Calculated properties

Q: What does GGA-PBEsol give for a neutral Ge vacancy defect (VGe) in Ge₃N₄ in I-43d, No. 220 (28-site supercell)?
A: The mean outward shift of the defect site's first shell of neighbours is 0.013 Å and the largest shift of a host atom is 0.103 Å.

Q: What does r²SCAN give for a neutral Si vacancy defect (VSi) (site 1 of 7) in Sn₃Si₇ in Cm, No. 8 (30-site supercell)?
A: The mean outward shift of the defect site's first shell of neighbours is -0.576 Å and the largest shift of a host atom is 2.128 Å.

Task: estimate the GGA-PBEsol result for neutral Ti on the Si site (TiSi) (site 4 of 4) in TiHfSi₄ in Amm2, No. 38 (30-site supercell).
Answer: mean outward shift of the defect site's first shell of neighbours 0.044 Å and largest shift of a host atom 0.098 Å

Task: estimate the GGA-PBEsol result for a neutral O vacancy (next to 2 W) in WO3 in P4/nmm (under -1% of biaxial strain in the (001) plane, 32-atom cell).
Answer: mean outward shift of the defect site's first shell of neighbours 0.133 Å and largest shift of a host atom 0.208 Å

Task: estimate the GGA-PBEsol result for neutral Zr on the Al site (ZrAl) in Al₂Zr₄CN in P-3m1, No. 164 (32-site supercell).
Answer: mean outward shift of the defect site's first shell of neighbours 0.017 Å and largest shift of a host atom 0.088 Å

Task: estimate the GGA-PBEsol result for a neutral N vacancy defect (VN) in willemite-II Si₃N₄ in I-43d, No. 220 (28-site supercell).
Answer: mean outward shift of the defect site's first shell of neighbours -0.064 Å and largest shift of a host atom 0.079 Å

Task: estimate the GGA-PBE result for a neutral Al vacancy defect (VAl) (next to 8 Al and 4 Nb) in Al₆NbTa in P4/mmm, No. 123 (32-site supercell).
Answer: mean outward shift of the defect site's first shell of neighbours -0.026 Å and largest shift of a host atom 0.062 Å

Q: What does GGA-PBEsol give for a neutral In vacancy defect (VIn) in InLi₄Na₂Sb in R-3m, No. 166 (32-site supercell)?
A: The mean outward shift of the defect site's first shell of neighbours is 0.081 Å and the largest shift of a host atom is 0.222 Å.

Q: What does GGA-PBE give for a neutral Al vacancy defect (VAl) (site 4 of 5) in Al₅GaIn₂N₈ in P3m1, No. 156 (48-site supercell)?
A: The mean outward shift of the defect site's first shell of neighbours is 0.351 Å and the largest shift of a host atom is 0.386 Å.

Task: estimate the GGA-PBE result for a neutral Se vacancy defect (VSe) (5-fold site) in Nb₂Se₃ in P-1, No. 2 (30-site supercell).
Answer: mean outward shift of the defect site's first shell of neighbours 0.099 Å and largest shift of a host atom 0.191 Å

Task: estimate the GGA-PBEsol result for neutral Co on the Hg site (CoHg) in Hg₂CoHf₃Y₃ in Amm2, No. 38 (27-site supercell).
Answer: mean outward shift of the defect site's first shell of neighbours -0.104 Å and largest shift of a host atom 0.317 Å

Q: What does r²SCAN give for neutral Fe on the Co site (FeCo) in FeCo in P2₁/m, No. 11 (32-site supercell)?
A: The mean outward shift of the defect site's first shell of neighbours is 0.006 Å and the largest shift of a host atom is 0.024 Å.

Q: What does GGA-PBEsol give for a neutral Sb vacancy defect (VSb) in Ga₄P₂AsSb in I-4, No. 82 (32-site supercell)?
A: The mean outward shift of the defect site's first shell of neighbours is -0.250 Å and the largest shift of a host atom is 0.772 Å.

Task: estimate the GGA-PBEsol result for a neutral Sn vacancy (site 1 of 3) in Sn3Ge5 in R3m (32-atom cell).
Answer: mean outward shift of the defect site's first shell of neighbours -0.486 Å and largest shift of a host atom 0.566 Å

Q: What does GGA-PBE give for a neutral S vacancy defect (VS) (site 5 of 5) in Zn₅HgS₅Te in P3m1, No. 156 (36-site supercell)?
A: The mean outward shift of the defect site's first shell of neighbours is -0.324 Å and the largest shift of a host atom is 2.197 Å.

Task: estimate the r²SCAN result for a neutral Ge vacancy defect (VGe) in A15 Nb₃Ge (32-site supercell).
Answer: mean outward shift of the defect site's first shell of neighbours 0.024 Å and largest shift of a host atom 0.026 Å